Simulation summary

Formula & Symmetry & Case & Functional & Remark & Calculated band gap [eV] \\
\hline
DyAgPb & P63mc & - & HISS & - & 0.00 \\
intermetallic Sc$_2$MnRh$_3$ & P$\bar{3}$m1, no. 164 & (11$\bar{2}$0) facet, 8.8 Å film & r2SCAN & - & 0.00 \\
Os4Si3Ge & R3 & - & HSEsol & - & 1.07 \\
intermetallic FeCu$_8$ & I4/mmm, no. 139 & (110) facet, 10.7 Å film & HSE06 & not the ground state & 0.00 \\
erbium manganese germanide (ErMn$_2$Ge$_2$) & I4/mmm, no. 139 & (100) facet, 3.9 Å film & PBEsol & - & 0.00 \\
Mo3Al8 & C2/m & (100) surface, 4.5 Å film & r2SCAN & - & 0.00 \\
InCaO$_2$Cl & C2/m, no. 12 & (100) facet, 16.2 Å film & HISS & - & 4.08 \\
Cd$_3$Se$_2$Te & Imm2, no. 44 & (010) facet, 19.8 Å film & HISS & - & 1.92 \\
intermetallic V$_5$Pd$_7$ & C2/m, no. 12 & (110) facet, 10.3 Å film & HSE06 & - & 0.00 \\
SnGeSe$_2$S$_2$ & P1, no. 1 & - & HSE06+D3(BJ) & - & 2.51 \\
intermetallic Pt$_4$Ni$_3$Sn & I4/mmm, no. 139 & (100) facet, 5.8 Å film & HSE06 & - & 0.00 \\
ordered MoS$_{0.5}$Se$_{0.5}$Te & Cm, #8 & 2D form, 2L & r²SCAN+D3(BJ) & - & 1.06 \\